(2×1) O overlayer of 0.5 ML coverage on Mo(110), O in threefold hollows, one impact of a neutral 50 eV Ar atom, incident along the normal, aimed at a point 0.1 Å from the middle of the widest gap between the top atoms, on a line that passes 1.57 Å from Mo 0.1 Å below the top and 1.60 Å from Mo 0.1 Å below the top, slab at 0 K, depths below the host's highest atom, negative above it | r2SCAN molecular dynamics (remark: one trajectory, not a mean) | change in potential energy ΔU at t = 0.8 fs -0.04 eV | change in potential energy ΔU at t = 5 fs 0.00 eV | change in potential energy ΔU at t = 9.2 fs 0.41 eV | change in potential energy ΔU at t = 13.4 fs 1.93 eV | change in potential energy ΔU at t = 17.8 fs 6.77 eV | change in potential energy ΔU at t = 22.5 fs 18.13 eV
Si(100)-(2×1):Cl with one Cl per dimer Si atom, one impact of a neutral 25 eV Xe atom, incident along the normal, on a line that passes 1.91 Å from Si 1.2 Å below the top and 0.14 Å from Si 2.5 Å below the top, slab at 0 K, depths below the host's highest atom, negative above it | r2SCAN molecular dynamics (remark: one trajectory, not a mean) | change in potential energy ΔU at t = 1.3 fs -0.04 eV | change in potential energy ΔU at t = 11.6 fs 0.03 eV | change in potential energy ΔU at t = 22.3 fs 0.46 eV | change in potential energy ΔU at t = 33.2 fs 1.59 eV | change in potential energy ΔU at t = 44.5 fs 2.83 eV | change in potential energy ΔU at t = 56.1 fs 2.59 eV
monolayer of WS2, one impact of a neutral 15 eV Ar atom, incident along the normal, aimed at a point 0.1 Å from the highest atom, which is S, on a line that passes 0.10 Å from S at the top and 1.73 Å from W 1.6 Å below the top, slab at 0 K, depths below the host's highest atom, negative above it | r2SCAN molecular dynamics (remark: one trajectory, not a mean) | change in potential energy ΔU at t = 81.5 fs 6.89 eV | change in potential energy ΔU at t = 96.8 fs 8.08 eV | change in potential energy ΔU at t = 110.6 fs 7.66 eV | change in potential energy ΔU at t = 152.9 fs 6.06 eV | change in potential energy ΔU at t = 405.7 fs 3.90 eV
hydroxylated m-HfO2(-111) (2.3 terminal + 2.3 bridging OH nm⁻²) after 3.1 nm⁻² OH → Cl exchanges, one impact of a neutral 25 eV Ar atom, incident along the normal, on a line that passes 0.33 Å from Hf 1.4 Å below the top and 1.66 Å from O 0.9 Å below the top, slab at 0 K, depths below the host's highest atom, negative above it | r2SCAN molecular dynamics (remark: one trajectory, not a mean) | change in potential energy ΔU at t = 1.2 fs -0.03 eV | change in potential energy ΔU at t = 7.1 fs -0.07 eV | change in potential energy ΔU at t = 13 fs -0.05 eV | change in potential energy ΔU at t = 18.9 fs 0.64 eV | change in potential energy ΔU at t = 24.9 fs 7.39 eV | change in potential energy ΔU at t = 30.1 fs 20.58 eV
initially bare cubic TaN(100), then modified (N replaced by O: 1.3 per nm²), recoil ejection of O from the surface, kick along the outward normal to the O atom, which has 1 O-Ta bond to the surface and is outermost, 0.77 nm² cell at 0 K, one trajectory after a recoil of 9.049 eV | r2SCAN molecular dynamics | change in potential energy ΔU at t = 5.51 fs 3.10 eV | change in potential energy ΔU at t = 12.94 fs 6.09 eV | change in potential energy ΔU at t = 23.48 fs 7.42 eV | change in potential energy ΔU at t = 35.14 fs 8.02 eV | change in potential energy ΔU at t = 51.83 fs 8.38 eV
bare (0001) surface of β-Si3N4 in a reconstructed form, one impact of a neutral 75 eV Ar atom, incident along the normal, aimed at a point 0.1 Å from the highest Si atom, on a line that passes 0.10 Å from Si 0.6 Å below the top and 1.66 Å from N at the top, slab at 0 K, depths below the host's highest atom, negative above it | r2SCAN molecular dynamics (remark: one trajectory, not a mean) | change in potential energy ΔU at t = 0.7 fs -0.02 eV | change in potential energy ΔU at t = 4.1 fs 0.06 eV | change in potential energy ΔU at t = 7.5 fs 0.82 eV | change in potential energy ΔU at t = 11 fs 4.90 eV | change in potential energy ΔU at t = 14.7 fs 30.72 eV | change in potential energy ΔU at t = 15.7 fs 37.43 eV
pristine Al(111) after an uptake of 10.9 F atoms nm⁻², recoil ejection of AlF from the surface, kick along the outward normal to the group AlF as a whole, which has 4 Al-F bonds to the surface and whose Al lies 1.55 Å below the highest atom, 0.83 nm² cell at 0 K, one trajectory after a recoil of 8.323 eV | r2SCAN molecular dynamics | change in potential energy ΔU at t = 152.04 fs 5.90 eV | change in potential energy ΔU at t = 194.54 fs 6.26 eV
initially bare W(110), after adding 14.2 O per nm², one impact of a neutral 15 eV Ar atom, incident along the normal, aimed at a point 0.1 Å from the middle of the widest gap between the top atoms, on a line that passes 1.47 Å from O 1.2 Å above the top and 1.59 Å from O 1.2 Å above the top, slab at 0 K, depths below the host's highest atom, negative above it | r2SCAN molecular dynamics (remark: one trajectory, not a mean) | change in potential energy ΔU at t = 1.3 fs -0.03 eV | change in potential energy ΔU at t = 8.9 fs 0.15 eV | change in potential energy ΔU at t = 16.6 fs 1.53 eV | change in potential energy ΔU at t = 26.3 fs 6.59 eV | change in potential energy ΔU at t = 45.3 fs 10.91 eV | change in potential energy ΔU at t = 47.5 fs 10.65 eV
self-standing graphene sheet, one impact of a neutral 5 eV Cl atom, incident along the normal, aimed at a point 0.1 Å from the highest C atom, on a line that passes 0.10 Å from C at the top and 1.36 Å from C at the top, slab at 0 K, depths below the host's highest atom, negative above it | r2SCAN molecular dynamics (remark: one trajectory, not a mean) | change in potential energy ΔU at t = 104.2 fs 1.55 eV | change in potential energy ΔU at t = 145.7 fs 2.50 eV
fluorinated bixbyite In2O3(111), with 10.1 F per nm², recoil ejection of InF from the surface, kick along the outward normal to the group InF as a whole with ligands that it shared with its neighbours, which has 2 In-O, 3 In-F and 1 F-In bonds to the surface and whose In lies 1.32 Å below the highest atom, 1.78 nm² cell at 0 K, one trajectory after a recoil of 11.77 eV | r2SCAN molecular dynamics | change in potential energy ΔU at t = 120.39 fs 6.53 eV | change in potential energy ΔU at t = 155.01 fs 6.97 eV | change in potential energy ΔU at t = 189.98 fs 8.44 eV
bare Cu(111) slab, one impact of a neutral 75 eV Ar atom, incident along the normal, aimed at a point 0.1 Å from the middle of the widest gap between the top atoms, on a line that passes 1.36 Å from Cu at the top and 1.47 Å from Cu at the top, slab at 0 K, depths below the host's highest atom, negative above it | r2SCAN molecular dynamics (remark: one trajectory, not a mean) | change in potential energy ΔU at t = 0.7 fs -0.03 eV | change in potential energy ΔU at t = 4.1 fs 0.01 eV | change in potential energy ΔU at t = 7.5 fs 0.38 eV | change in potential energy ΔU at t = 11 fs 1.95 eV | change in potential energy ΔU at t = 14.5 fs 7.77 eV | change in potential energy ΔU at t = 18.2 fs 22.54 eV
CH3-functionalized amorphous SiO2 (4.1 Si-CH3 per nm²), one impact of a neutral 25 eV Xe atom, incident along the normal, aimed at a point 0.1 Å from the highest Si atom, on a line that passes 1.28 Å from H 1.7 Å above the top and 1.40 Å from C 0.8 Å above the top, slab at 0 K, depths below the host's highest atom, negative above it | r2SCAN molecular dynamics (remark: the total energy wasn't well conserved; one trajectory, not a mean; a learned potential made the glass) | change in potential energy ΔU at t = 64.3 fs 10.35 eV | change in potential energy ΔU at t = 74.8 fs 11.97 eV | change in potential energy ΔU at t = 155.8 fs 14.92 eV | change in potential energy ΔU at t = 236.5 fs 13.27 eV | change in potential energy ΔU at t = 357.6 fs 7.20 eV | change in potential energy ΔU at t = 438.6 fs 5.97 eV
fluorinated MgO(111), with 13.1 bridging F per nm², recoil ejection of MgF3 from the surface, kick along the outward normal to the group MgF3 as a whole with ligands that it shared with its neighbours, which has 3 Mg-O and 6 F-Mg bonds to the surface and whose Mg lies 0.96 Å below the highest atom, 0.91 nm² cell at 0 K, one trajectory after a recoil of 19.11 eV | r2SCAN molecular dynamics | change in potential energy ΔU at t = 8.02 fs 2.36 eV | change in potential energy ΔU at t = 16.02 fs 5.38 eV | change in potential energy ΔU at t = 25.92 fs 7.11 eV | change in potential energy ΔU at t = 36.05 fs 7.45 eV | change in potential energy ΔU at t = 47.77 fs 8.22 eV | change in potential energy ΔU at t = 61.13 fs 11.82 eV
pristine α-MoO3(010), recoil ejection of O from the surface, kick along the outward normal to the O atom, which has 2 O-Mo bonds to the surface and lies 1.95 Å below the highest atom, 1.29 nm² cell at 0 K, one trajectory after a recoil of 10.34 eV | r2SCAN molecular dynamics | change in potential energy ΔU at t = 4.88 fs 0.75 eV | change in potential energy ΔU at t = 10.13 fs 2.78 eV | change in potential energy ΔU at t = 15.29 fs 4.84 eV | change in potential energy ΔU at t = 22.89 fs 5.86 eV | change in potential energy ΔU at t = 32.34 fs 6.97 eV | change in potential energy ΔU at t = 44.76 fs 7.78 eV
rearranged form of fluorinated β-Ga2O3(010), with terminal F and bridging F, recoil ejection of O from the surface, kick 50° from the outward normal at a random open azimuth to the O atom, which has 3 O-Ga bonds to the surface and lies 1.75 Å below the highest atom, 1.37 nm² cell at 0 K, one trajectory after a recoil of 12.45 eV | r2SCAN molecular dynamics | change in potential energy ΔU at t = 82.7 fs 9.61 eV
single layer of WSe2, one impact of a neutral 5 eV H atom, incident along the normal, aimed at a point 0.1 Å from the highest W atom, on a line that passes 1.84 Å from Se at the top and 1.87 Å from Se at the top, slab at 0 K, depths below the host's highest atom, negative above it | r2SCAN molecular dynamics (remark: one trajectory, not a mean) | change in potential energy ΔU at t = 12.1 fs 3.25 eV | change in potential energy ΔU at t = 14.5 fs 0.58 eV | change in potential energy ΔU at t = 16.7 fs 0.33 eV | change in potential energy ΔU at t = 18.8 fs -0.01 eV | change in potential energy ΔU at t = 20.9 fs -0.06 eV | change in potential energy ΔU at t = 23 fs -0.03 eV
bare amorphous Al2O3, one impact of a neutral 15 eV Ar atom, incident along the normal, aimed at a point 0.1 Å from the highest Al atom, on a line that passes 0.10 Å from Al 0.5 Å below the top and 1.69 Å from O at the top, slab at 0 K, depths below the host's highest atom, negative above it | r2SCAN molecular dynamics (remark: the total energy wasn't well conserved; one trajectory, not a mean; a learned potential made the glass) | change in potential energy ΔU at t = 69.5 fs 6.64 eV | change in potential energy ΔU at t = 95.3 fs 7.66 eV | change in potential energy ΔU at t = 121.6 fs 6.75 eV | change in potential energy ΔU at t = 162.4 fs 6.98 eV
Si0.5Ge0.5(100)-(2×1) fully H-terminated on the dimers, with 1.6 F per nm² on former H sites, recoil ejection of SiF from the surface, kick along the outward normal to the group SiF as a whole, which has 1 Si-Si and 2 Si-Ge bonds to the surface and whose Si lies 1.55 Å below the highest atom, 1.22 nm² cell at 0 K, one trajectory after a recoil of 7.872 eV | r2SCAN molecular dynamics | change in potential energy ΔU at t = 107.8 fs 6.06 eV | change in potential energy ΔU at t = 136.3 fs 6.27 eV | change in potential energy ΔU at t = 170.8 fs 6.49 eV
bare C54-TiSi2(001), recoil ejection of Si from the surface, kick along the outward normal to the Si atom, which has 4 Si-Ti and 3 Si-Si bonds to the surface and is outermost, 1.57 nm² cell at 0 K, one trajectory after a recoil of 5.949 eV | r2SCAN molecular dynamics | change in potential energy ΔU at t = 8.43 fs 0.43 eV | change in potential energy ΔU at t = 17.45 fs 1.10 eV | change in potential energy ΔU at t = 25.5 fs 1.72 eV | change in potential energy ΔU at t = 36.18 fs 2.71 eV | change in potential energy ΔU at t = 48.9 fs 3.71 eV | change in potential energy ΔU at t = 64.62 fs 4.42 eV